Computed values

1. In₃Ga₂PAs₄ (Cm, No. 8): DFT (PBEsol) formation energy from the elements -0.24 eV per atom
2. Ba₂TlPCl₂ (P-6m2, No. 187): DFT (PBEsol) formation energy from the elements -1.38 eV per atom
3. NiC₂N₂SeS (Cm, No. 8): BEEF-vdW formation energy from the elements 0.20 eV per atom
4. Nb₂Mo₃Se₁₀ (Cm, No. 8), free-standing 2D crystal, layer number N = 1: r2SCAN+D3(BJ) formation energy from the elements -0.75 eV per atom
5. Au6Ag2Zn3 (C2/m): rVV10+SOC formation energy from the elements -0.12 eV per atom
6. MgTiN2 (R-3m): DFT (PBEsol) formation energy from the elements -1.46 eV per atom
7. WRh₃ (Pmmn, No. 59): SevenNet-l3i5 (machine-learned potential) formation energy from the elements -0.27 eV per atom
8. Ti₆AlSnC₂ (Fm-3m, No. 225): DFT (r2SCAN) formation energy from the elements -0.69 eV per atom
9. Sr₄Ca₃ (I4/mmm, No. 139): DFT (r2SCAN) formation energy from the elements 0.02 eV per atom
10. Sc₂ZnAl₃ (Pmm2, No. 25): r2SCAN+rVV10 (remark: doubtful: it includes the strain energy of another functional's geometry) formation energy from the elements -0.51 eV per atom
11. NbO₂I (Pnma, No. 62): DFT-LDA (remark: doubtful: it includes the strain energy of another functional's geometry) formation energy from the elements -2.44 eV per atom
12. Ba₃Mg₄Zn₂Sb₆ (P31m, No. 157): PET-OMat-S (machine-learned potential) formation energy from the elements -0.66 eV per atom